DFT results

Within SevenNet-0 (machine-learned potential), LiMg14Ga (Amm2) is found to have a formation energy of -0.03 eV atom⁻¹. Within PW91, KScHf2O6 (Amm2) (remark: doubtful: it includes the strain energy of another functional's geometry) is found to have a formation energy of -3.20 eV atom⁻¹. Within PBE, YPbPSe (P4/mmm) is found to have a formation energy of -0.99 eV atom⁻¹. Within WC, Sc2MgS4 (Fd-3m, no. 227) is found to have a formation energy of -1.93 eV atom⁻¹. Within LDA, TaW2Si6 (C2/m, no. 12) (remark: doubtful: it includes the strain energy of another functional's geometry) is found to have a formation energy of -0.44 eV atom⁻¹. Within LDA, Sc2Ge2Te5 (P3m1) (P3m1 order with 29% unlike pairs) (remark: doubtful: it includes the strain energy of another functional's geometry) is found to have a formation energy of -0.64 eV atom⁻¹. Zn2CdSeTe2 (Cm, no. 8) was studied in r2SCAN+rVV10 (remark: doubtful: it includes the strain energy of another functional's geometry), where its formation energy equals -0.59 eV atom⁻¹. Pb3SSe2 (Immm, no. 71) was studied in PET-MAD-S 1.6 (machine-learned potential), where its formation energy equals -0.69 eV atom⁻¹. Ti2NiCo3 (Amm2, no. 38) was studied in PBE (remark: doubtful: it includes the strain energy of another functional's geometry), where its formation energy equals -0.25 eV atom⁻¹. Within PBEsol, MoPd6Si6 (P6/mmm, no. 191) is found to have a formation energy of -0.34 eV atom⁻¹. GeInSbSe4 (I-4m2, no. 119) was studied in LDA, where its formation energy equals -0.24 eV atom⁻¹. Cu8HfSrGe2 (Cmmm, no. 65) was studied in PBEsol, where its formation energy equals -0.13 eV atom⁻¹. Within PBE, TaLaP2Cl2 (R-3m, no. 166) is found to have a formation energy of -0.69 eV atom⁻¹. Within AM05, Sc2InAlN4 (C2/m) (remark: doubtful: it includes the strain energy of another functional's geometry) is found to have a formation energy of -1.13 eV atom⁻¹. InLiBa2O4 (P4/mmm, no. 123) was studied in LDA (remark: doubtful: it includes the strain energy of another functional's geometry), where its formation energy equals -2.51 eV atom⁻¹. Within PET-OMat-S (machine-learned potential), a 2D sheet of Ni2CoCl6 is found to have a formation energy of -0.79 eV atom⁻¹.